We ran TASK on Si on Ga's site near the interface of amorphous SiO2 on β-Ga2O3(-201) (2.5 Å on the β-Ga2O3 side of interface 1) (remark: one site in one model; shallow levels aren't counted) and found that its stable charge across the gap of β-Ga2O3 is 1 e.